DFT results

Task: estimate the r2SCAN+rVV10 result for an isolated Rh adatom at an Sn-alloyed A-type step edge on Rh(111) (Sn in alternate edge sites) (remark: this method missed its lab check on metal adatoms; the slab's magnetism may be an artefact; the added element's arrangement is assumed).
Answer: adatom adsorption energy at the lower step edge, referenced to the isolated atom (negative if bound) -5.316 eV

Q: What does RPBE give for an isolated Cu adatom at an Zn-alloyed A-type step edge on Cu(111) (Zn in alternate edge sites) (remark: the same calculation in r2SCAN+rVV10 missed its lab check on metal adatoms; the added element's arrangement is assumed)?
A: The adatom adsorption energy at the lower step edge, referenced to the isolated atom (negative if bound) is -2.816 eV.